Calculated properties

HSE06-D3//r²SCAN+rVV10 run on Cl2 on Si-CH3-terminated α-cristobalite SiO2(101) (4.9 Si-CH3 per nm²), coverage 0.61 per nm², reacted: split into CH3Cl (with CH3 from the surface, unbound) and Cl (on Si), 1 Cl-Cl bond opened (remark: not checked against measurements; other products may be lower) finished: reactive adsorption energy from the gas (negative if exothermic) = -2.39 eV
rev-vdW-DF2//r²SCAN+rVV10 run on SiH2I2 on amorphous InGaZnO4 with 6.9 OH/nm², coverage 0.86 per nm², reacted: split into SiH2 (on O), I (on Zn) and I (on In), 2 I-Si bonds opened (remark: not checked against measurements; one small patch, and a learned potential made the glass; the surface is metastable, as it has a lower form; other products may be lower) finished: reactive adsorption energy from the gas (negative if exothermic) = -3.33 eV
ωB97M-V//r²SCAN+rVV10 run on BMe3 adsorbed on bare Si(100), with buckled dimers (p(2×2)), coverage 0.85 per nm², reacted: split into BC2H6 (on Si) and CH3 (on Si), 1 B-C bond opened (remark: the same calculation in r2SCAN+rVV10 missed its lab check; other products may be lower) finished: reactive adsorption energy from the gas (negative if exothermic) = -2.24 eV
RPBE-D3//r²SCAN+rVV10 run on adsorbed TiCl4 on bare amorphous Al2O3, coverage 0.90 per nm², reacted: split into TiCl3 (on Al and O) and Cl (on Al), 1 Ti-Cl bond opened (remark: not checked against measurements; one small patch, and a learned potential made the glass; other products may be lower) finished: reactive adsorption energy from the gas (negative if exothermic) = -2.56 eV
HSE06-D3//r²SCAN+rVV10 run on Si2H6 adsorbed on Si0.5Ge0.5(100)-(2×1), with one Cl on each dimer atom, coverage 0.82 per nm², reacted: split into SiH3Cl (with Cl from the surface, unbound) and SiH3 (on Ge), 1 Si-Si bond opened (remark: not checked against measurements; one random arrangement of the alloy; other products may be lower) finished: reactive adsorption energy from the gas (negative if exothermic) = -1.02 eV
ωB97M-V//r²SCAN+rVV10 run on F2 adsorbed on Cl-terminated Ge(100)-(2×1) with one Cl per dimer atom, coverage 0.78 per nm², reacted: split into 2 × F (on Ge), 1 F-F bond opened (remark: not checked against measurements; other products may be lower) finished: reactive adsorption energy from the gas (negative if exothermic) = -6.66 eV
rev-vdW-DF2//r²SCAN+rVV10 run on adsorption structure of HF on bare, non-hydroxylated m-HfO2(-111), coverage 0.76 per nm², reacted: split into F (on Hf) and H (on O), 1 F-H bond opened (remark: not checked against measurements) finished: reactive adsorption energy from the gas (negative if exothermic) = -1.96 eV
rev-vdW-DF2//r²SCAN+rVV10 run on Ga(NMe2)3 adsorbed on hydroxylated wurtzite ZnO(10-10), with 3.0 terminal OH, 3.0 bridging OH and 3.0 H2O per nm², coverage 0.75 per nm², reacted: GaC6H19N3 (with H from the surface, on O) (remark: not checked against measurements; counts from the monomer, though the vapour can be largely dimers; other products may be lower) finished: reactive adsorption energy from the gas (negative if exothermic) = -2.07 eV
vdW-DF2 run on iPrOH adsorbed on bare Ta(110), coverage 0.81 per nm², reacted: split into C3H7O (on Ta) and H (on Ta), 1 O-H bond opened (remark: the same calculation in r2SCAN+rVV10 missed its lab check; other products may be lower) finished: reactive adsorption energy from the gas (negative if exothermic) = -3.07 eV
rev-vdW-DF2//r²SCAN+rVV10 run on ClF3 adsorbed on bare MgO(100), coverage 0.71 per nm², reacted: split into F2Cl (on Mg) and F (on Mg), 1 Cl-F bond opened (remark: not checked against measurements; other products may be lower) finished: reactive adsorption energy from the gas (negative if exothermic) = -1.65 eV
vdW-DF2 run on HCOOH on O-terminated TiN(111), with a full O layer occupying the next N layer's sites, coverage 1.08 per nm², reacted: split into CHO2 (on Ti) and H (on O), 1 O-H bond opened (remark: not checked against measurements; an idealized termination; other products may be lower) finished: reactive adsorption energy from the gas (negative if exothermic) = -1.71 eV
vdW-DF2 run on GaMe3 adsorbed on bare θ-TaN(0001), ending in Ta, coverage 1.12 per nm², reacted: split into GaCH3 (on Ta), CH2 (on Ta), H (on Ta) and CH3 (on Ta), 2 Ga-C and 1 C-H bonds opened (remark: the same calculation in r2SCAN+rVV10 missed its lab check; the surface is metastable, as it has a lower form; other products may be lower) finished: reactive adsorption energy from the gas (negative if exothermic) = -4.23 eV
r²SCAN+rVV10 run on ZnEt2 adsorbed on fluorinated bixbyite In2O3(111), with 10.1 F per nm², coverage 0.56 per nm², reacted: split into ZnC2H5 (on F) and C2H5 (on O), 1 Zn-C bond opened (remark: not checked against measurements; electrons probably enter the slab's conduction band, so it's sensitive to the cell and method; one of several forms of this termination; other products may be lower) finished: reactive adsorption energy from the gas (negative if exothermic) = -2.03 eV
rev-vdW-DF2//r²SCAN+rVV10 run on SiMe3F adsorbed on bare anatase TiO2(101), coverage 0.86 per nm², reacted: split into SiC3H9 (on O) and F (on Ti), 1 Si-F bond opened (remark: not checked against measurements; other products may be lower) finished: reactive adsorption energy from the gas (negative if exothermic) = -0.96 eV
r²SCAN+rVV10 run on SiH2(NEt2)2 adsorbed on Ru(0001), with a quarter layer of O in hcp hollows (2×2), coverage 0.57 per nm², reacted: split into SiC8H20N2 (on O and Ru) and 2 × H (on Ru), 2 Si-H bonds opened (remark: not checked against measurements; other products may be lower) finished: reactive adsorption energy from the gas (negative if exothermic) = -3.48 eV